Calculated properties

formula	symmetry	system	functional	remark	E$_{f}$ [eV]
trigonal W$_{3}$NbS$_{7}$Te	P3m1	neutral niobium self-interstitial, supercell size: 36 atoms, reference: pure elements	r2SCAN+D3(BJ)	-	2.70
tetragonal ZnFeTi$_{4}$	P4/mmm	neutral vacant titanium site (13-fold site), supercell size: 24 atoms, reference: pure elements	DFT-r2SCAN	-	3.75
orthorhombic Al$_{3}$In$_{4}$Sb$_{7}$	Imm2	neutral vacant indium site (site 2 of 2), supercell size: 28 atoms, reference: pure elements	optB88-vdW	doubtful: it includes the strain energy of another functional's geometry	1.88
monoclinic Pt$_{2}$La$_{3}$Si$_{4}$	C2/m	neutral vacant platinum site, supercell size: 27 atoms, reference: pure elements	DFT-PBEsol	-	2.98